* hexagonal SnCaN2 in P63/mmc: r²SCAN mean electron effective mass 0.22 m_e
* monoclinic ThSe2Cl2 in C2/m: r2SCAN+rVV10 mean electron effective mass 0.47 m_e
* hexagonal ordered W0.5Mo0.5Se2 in P-6m2: r²SCAN mean electron effective mass 0.82 m_e
* α-TeI in P-1: r2SCAN+rVV10 mean electron effective mass 0.31 m_e
* chalcopyrite ZnSiAs2: r²SCAN mean electron effective mass 0.36 m_e
* trigonal TiTl2F6 in P-3m1: r²SCAN mean electron effective mass 16.16 m_e
* tetragonal MnRb2Br4 in I4/mmm: r2SCAN+U+rVV10 mean electron effective mass 0.50 m_e
* monoclinic ZrSe2Cl2 in C2/m: r2SCAN+rVV10 mean electron effective mass 0.53 m_e